1. splitting of chemisorbed SiCl2I2 into adsorbed SiClI2 and a chlorine adatom on Si-terminated NiSi2(111): rev-vdW-DF2 (remark: a lower path, on which other bonds change too, may exist) Si-Cl distance in the transition state (breaking bond) 2.54 Å, magnitude of the transition state's imaginary frequency (rigid slab) 159 cm-1, net Bader charge on the adsorbate in the transition state -0.56 e, zero-point correction to the forward barrier -0.05 eV